Q: What does DFT (r2SCAN) give for TaMn2Cr3 [Amm2]?
A: The volume is 12.2 Å³/atom.

Task: estimate the HSE12s+SOC result for the (11-20) CaHgBr2 surface [R-3m] (thickness t = 18.7 Å) (remark: doubtful: the result may owe much to the strain of another method's geometry).
Answer: electron affinity 2.55 eV

Task: estimate the HSEsol result for an isolated sheet of InSbO3 [R-3] (1 ML).
Answer: theoretical smallest direct gap 4.632 eV

Task: estimate the hybrid DFT (HSE06) result for the (100) Ca3Ag2F8 surface [P2/m] (thickness t = 6.7 Å).
Answer: mean distance to the nearest neighbour 2.262 Å, distance between the film's outermost nuclei 4.845 Å and shortest distance between two atoms 2.252 Å

Task: estimate the DFT (r2SCAN) result for LaInOSe2 [Aem2].
Answer: volume 23.2 Å³/atom

Task: estimate the DFT (PBEsol) result for the point defect Pd(Ni) (site 3 of 3) in LaY2Ni9 [C2/m] (on 1 of 27 sublattice sites).
Answer: substitution energy -0.44 eV

Q: What does PBEsol+DMFT give for MgZr3Ru4 [C2/m]?
A: The largest lasting moment of a d shell in the paramagnet is 0.037 μB, the largest instantaneous moment of a d shell is 1.450 μB and the mass enhancement of the quasiparticles is 1.080.

Q: What does HSEsol give for the (001) RbO4I surface [I4_1/a] (thickness t = 12.9 Å)?
A: The ionization energy is 9.01 eV.